Computed values

WRe (R-3m), at 16 GPa by DFT (PBE) → electronic DOS in a window of about ±0.2 eV centered on the Fermi energy 0.861 states/eV per atom, enthalpy relative to the CsCl-type phase 153.3 meV/atom
ZrSe2, sheet by DFT-LDA → EA 5.38 eV
Pb2ZrHfO6 (P4/mmm) by DFT (PBE) → calculated minimum direct band gap 2.353 eV
TaW2ReS8 (P2/m) by r2SCAN+D3(BJ) → average distance from the W site to its 6 nearest neighbors 2.418 Å
Ti2N2O (Cmc2_1), uniaxial strain ∥ [100]: +2%, transverse dimensions constant by DFT (PBE) → E_strained − E_unstrained 3.853 meV/atom, uniaxial tensile stress (negative in compression) 3.663 GPa
Pt2Pd2GeSi3 (Pm) by PET-MAD-S 1.6 (machine-learned potential) → min. optical phonon freq. at Γ (imag. as negative) 58.78 cm^-1
TiSe2, 2D sheet, lattice parameters set to SnSe2 values by DFT-LDA (remark: without LO-TO splitting) → highest phonon wavenumber at q = 0 (without LO–TO splitting) 235 cm^-1
GaScN2 (Pmc21) by DFT (PBE) (remark: doubtful) → hole effective mass (harmonic mean over directions) 3.040 mₑ
CaMgOS (R3m) by DFT (PBEsol) (remark: doubtful: the cell's symmetry or starting geometry may have kept it from a lower structure) → calculated band gap E_g 2.09 eV
GeBi4Te7 (P-3m1) by rev-vdW-DF2 → unit cell dimension a 4.390 Å, unit-cell edge length c 23.96 Å, mass per unit volume 7.480 g/cm^3, mean NN distance 3.082 Å; vs experiment: a = 4.36 Å (GeSb4Te7 type, trigonal), density = 7.61 g/cm³ (hexagonal)
Ti4S4Te3Se, sheet by HSE06 hybrid DFT (remark: doubtful) → E_vac − E_VBM 4.70 eV
EuMoB2 (Imma) by PBE+U → largest local spin magnetic moment μ_spin 6.680 μB